With HSE06 on r2SCAN geometries, we obtain for an O atom (bonded to 1 In, 1 Ga and 2 Zn; 2.94 Å from the defect) at an O vacancy holding one H (charge +1; as H on metal; the missing O was bonded to 1 Ga and 2 Zn; nearest metals Zn at 1.8 Å, Zn at 2.6 Å, Ga at 3.5 Å, Zn at 3.6 Å and Zn at 3.6 Å) in amorphous InGaZnO4 (remark: such values missed their lab check; a learned potential made the glass; includes a lasting rearrangement of the glass) a ¹⁷O quadrupolar coupling constant C_Q of -2.17 MHz.
Calculations on an O atom (of a hydroxyl; neighbours Zn at 2.01 Å (which has 4 O), Zn at 2.09 Å (5 O), In at 2.21 Å (6 O); H at 0.974 Å; 0.97 Å from the defect) at interstitial H (charge +1; as a hydroxyl; nearest metals Zn at 2.3 Å, Zn at 2.5 Å, Zn at 2.5 Å, In at 2.6 Å and Ga at 2.7 Å) in amorphous indium gallium zinc oxide with an atomic ratio of In:Ga:Zn = 1:1:4 with LAK on r2SCAN geometries (remark: such values missed their lab check; a learned potential made the glass) yield a ¹⁷O quadrupolar coupling constant C_Q of -5.04 MHz and a ηQ of 0.40.
With LAK on r2SCAN geometries, we obtain for an O atom (bonded to 3 In and 1 Zn; 3.13 Å from the defect) at an O vacancy holding one H (charge -1; as H on metal; the missing O was bonded to 1 In and 2 Ga; nearest metals Ga at 1.5 Å, Ga at 1.7 Å, In at 2.7 Å, Zn at 3.1 Å and In at 3.5 Å) in amorphous In-Ga-Zn oxide (In:Ga:Zn = 1:3:2) (remark: such values missed their lab check; a learned potential made the glass; metals trap two of the electrons, and in HSE06 such forms are almost never as stable as charge +1) a ¹⁷O quadrupolar coupling constant C_Q of -1.78 MHz.
Calculations on an O atom (bonded to 3 Ga at 1.88 to 1.98 Å) in amorphous Ga2O3 (defect-free, quenched sample 4) with LAK on r2SCAN geometries (remark: such values missed their lab check; a learned potential made the glass) yield a ¹⁷O quadrupolar coupling constant C_Q of 6.37 MHz.
Calculations on an O atom (bonded to 1 In and 3 Ga at 1.91 to 2.36 Å) in In-Ga-O in the amorphous phase (In:Ga at. ratio 1:2) (sample 1, generated by quenching, no defect introduced) with LAK on r2SCAN geometries (remark: such values missed their lab check; a learned potential made the glass) yield a ¹⁷O quadrupolar coupling constant C_Q of 4.69 MHz.
With LAK on r2SCAN geometries, we obtain for an O atom (neighbours Ga at 1.82 Å (which has 4 O), Zn at 2.02 Å (5 O), In at 2.14 Å (6 O); 2.63 Å from the defect) at an O vacancy holding one H (charge -1; as H on metal; the missing O was bonded to 1 In, 1 Ga and 1 Zn; nearest metals Zn at 1.9 Å, In at 2.2 Å, Ga at 2.4 Å, Ga at 3.0 Å and Ga at 3.4 Å) in amorphous In-Ga-Zn oxide (In:Ga:Zn = 2:1:1) (remark: such values missed their lab check; a learned potential made the glass; metals trap two of the electrons, and in HSE06 such forms are almost never as stable as charge +1; includes a lasting rearrangement of the glass) a ¹⁷O quadrupolar coupling constant C_Q of 4.48 MHz and a ηQ of 0.84.
With HSE06 on r2SCAN geometries, we obtain for an O atom (bonded to 4 In at 2.12 to 2.19 Å) in amorphous In2O3 (defect-free, quenched sample 3) (remark: such values missed their lab check; a learned potential made the glass) a ¹⁷O quadrupolar coupling constant C_Q of 1.69 MHz.
Calculations on an O atom (bonded to 1 In and 3 Zn; 2.70 Å from the defect) at interstitial H (charge -1; as a hydroxyl; nearest metals Zn at 2.4 Å, Zn at 2.5 Å, Zn at 2.6 Å, Zn at 2.6 Å and Zn at 2.7 Å) in amorphous In-Zn oxide (In:Zn = 1:3) with LAK on r2SCAN geometries (remark: such values missed their lab check; a learned potential made the glass; it may ionize in a larger cell; metals trap two of the electrons, and in HSE06 such forms are almost never as stable as charge +1) yield a ¹⁷O quadrupolar coupling constant C_Q of -1.56 MHz.
With HSE06 on r2SCAN geometries, we obtain for an O atom (bonded to 1 In, 1 Ga and 1 Zn; 2.75 Å from the defect) at interstitial H (charge +1; as a hydroxyl; nearest metals Zn at 2.5 Å, Zn at 2.6 Å, In at 2.7 Å, In at 2.8 Å and Ga at 2.9 Å) in amorphous In-Ga-Zn oxide (In:Ga:Zn = 1:1:2) (remark: such values missed their lab check; a learned potential made the glass; includes a lasting rearrangement of the glass) a ¹⁷O quadrupolar coupling constant C_Q of 5.35 MHz.
With HSE06 on r2SCAN geometries, we obtain for an O atom (bonded to 1 Ga and 3 Zn; 3.54 Å from the defect) at an O vacancy holding one H (charge -1; as H on metal; the missing O was bonded to 1 In, 1 Ga and 1 Zn; nearest metals Ga at 1.7 Å, In at 2.1 Å, Zn at 2.5 Å, Ga at 2.9 Å and Ga at 3.1 Å) in amorphous In-Ga-Zn oxide (In:Ga:Zn = 1:2:1) (remark: such values missed their lab check; a learned potential made the glass; it may ionize in a larger cell; metals trap two of the electrons, and in HSE06 such forms are almost never as stable as charge +1) a ¹⁷O quadrupolar coupling constant C_Q of -3.44 MHz.
Calculations on an O atom (bonded to 2 In, 1 Ga and 1 Zn at 1.83 to 2.43 Å) in amorphous indium gallium zinc oxide with an atomic ratio of In:Ga:Zn = 5:1:6 (sample 2, generated by quenching, no defect introduced) with HSE06 on r2SCAN geometries (remark: such values missed their lab check; a learned potential made the glass) yield a ¹⁷O quadrupolar coupling constant C_Q of 3.73 MHz.